With HISS, we obtain for missing O atom with F added, near the boundary of amorphous HfO2 on amorphous In2O3 (depth in a-In2O3 = 2.4 Å, relative to interface 1) (remark: one site in one model; shallow levels aren't counted) a charge state stable throughout the band gap of amorphous In2O3 of 1 e.